crystal & symmetry & case & functional & remark & result \\
\hline
In2TaTi3 & P-3m1 & - & MACE-MPA-0 (machine-learned potential) & - & bulk modulus 128 GPa \\
ScPtAl & Pnma & (001) surface, 3.8 Å film & DFT (r2SCAN) & - & computed band gap 0.0 eV \\
FeF2 & Pa-3 & Al substituting for Fe, 1 in 16 & DFT-PBEsol & - & substitution energy -4.2 eV \\
InZn3Ca4 & I4/mmm & - & DFT (r2SCAN) & - & volume 25 Å³ per atom \\
PdBaGe3(100) slab & I4mm & film 4.5 angstroms in thickness & hybrid DFT (HSE06) & doubtful: it includes the strain energy of another functional's geometry & surface energy 0.7 J/m² \\
PtIr3(100) slab & I4/mmm & film 7.7 angstroms in thickness & DFT-PBEsol & - & density of states within about 0.2 eV of the Fermi level 1.385 states/eV per atom \\
ordered WS1.5Te0.5 & R3m & - & r2SCAN+rVV10 & - & computed band gap 0.5 eV \\
AlRh3(100) slab & I4/mmm & film 3.8 angstroms in thickness & BEEF-vdW & - & density of states within about 0.2 eV of the Fermi level 1.612 states/eV per atom \\
PdMg4Ba & Pmma & neutral magnesium-on-palladium antisite (Mg_Pd), simulation box of 24 atoms & HISS & - & density of states within about 0.4 eV of the Fermi level 0.525 states/eV per atom \\
Ga2PtRhTi2 & P-6m2 & neutral titanium vacancy (V_Ti), supercell size: 36 atoms, reference: pure elements & MACE-MPA-0 (machine-learned potential) & - & formation energy 2.1 eV \\
Al8Si & I4/mmm & cadmium dopant on an aluminum site (Cd_Al) (next to 10 Al and 2 Si), 1 out of 64 & hybrid DFT (HSE06) & - & substitution energy 0.7 eV \\
CoRhRu & P3m1 & neutral rhodium-on-ruthenium antisite (Rh_Ru), supercell size: 27 atoms, reference: pure elements & PET-OMat-S (machine-learned potential) & - & formation energy -0.2 eV \\